At the HSE level, the F_O-La_Hf associate in ferroelectric orthorhombic HfO2 (charge +1, spin 1/2, on the O site with 3 Hf at a mean 2.10 Å, about C1 symmetry, nucleus: O with 1 O at 2.07 Å, 2 Hf at 2.09 to 2.10 Å and 1 La at 2.31 Å, with the most spin) (remark: a lower, rearranged state exists; the electron may be partly the host's own) shows an isotropic ¹⁷O hyperfine constant A_iso of -60.3 MHz, a ¹⁷O anisotropic hfi parameter (A∥ − a)/2 of -85.8 MHz, a CQ(¹⁷O) of -8.88 MHz, a quadrupole asymmetry parameter of 0.40, an atomic spin population (Voronoi partitioning) of 0.518 electrons and a s contribution to the site's PAW-sphere spin magnetisation of 0.011 electrons.